Within RPBE//r²SCAN+rVV10, the etch step (*Si)3Si• + CH3F(g) → (*Si)3SiF + CH3(g) (the dangling bond taking F from CH3F) on Si(111) with a full layer of F, one on each top Si atom (1.15 nm² cell) (remark: not checked against measurements) is found to have an E_ads before reaction (negative = bound) of 0.08 eV, a ΔEr from isolated reactants to desorbed products of -0.65 eV, a ΔE_rxn (separated reactants → adsorbed products, before desorption) of -0.59 eV and an energy to desorb the gaseous product of -0.07 eV.